Calculated properties

With r2SCAN on r2SCAN+rVV10 geometries, we obtain for a surface O atom (bonded to Si, and to Hf of the adsorbate; 0.3 Å below the adsorbate-free surface's top heavy atom; one of 2 alike) beside reacted Hf(OMe)4 (split into C3H9HfO3 (on O and Si) and CH3O (on Si)) on dehydrated a-SiO2 (strained, exposed Si sites, 1.4 free OH nm⁻²) (coverage 0.69 per nm²) (remark: one small patch, and a learned potential made the glass; the surface is metastable, as it has a lower form; other products may be lower) a Bader charge of O (ground state) of -1.51 e, a Bader charge of O (with the core hole, counting its charge) of -0.84 e and a range of the initial-state O 1s shifts over the like atoms (highest less lowest) of 0.13 eV.